Computed values

| Crystal | System | Method | Remark | Total ionisation cross section σ$_{ion}$ for 70 eV electrons [Å²] | Total ionisation cross section σ$_{ion}$ for 100 eV electrons [Å²] | Total ionisation cross section σ$_{ion}$ for 200 eV electrons [Å²] | Total ionisation cross section σ$_{ion}$ for 500 eV electrons [Å²] | Total ionisation cross section σ$_{ion}$ for 1000 eV electrons [Å²] |
|---|---|---|---|---|---|---|---|---|
| gaseous WOS | name: oxosulfidotungsten | binary-encounter-Bethe (BEB) theory on G0W0 levels//ωB97X-D3(BJ) | not checked against measurements; a ground state's spin is unsure; spin-contaminated | 11.0 | 10.5 | 8.21 | 4.79 | 2.90 |
| gaseous AsH(OMe) | name: hydrido(methoxo)arsenic | binary-encounter-Bethe (BEB) theory on G0W0 levels//ωB97X-D3(BJ) | not checked against measurements | 9.17 | 8.83 | 6.93 | 4.03 | 2.43 |
| gaseous Co(SiCl3)(CO) | name: carbonyl(trichlorosilyl)cobalt | binary-encounter-Bethe (BEB) theory on G0W0 levels//ωB97X-D3(BJ) | not checked against measurements | 20.3 | 19.8 | 16.0 | 9.73 | 6.00 |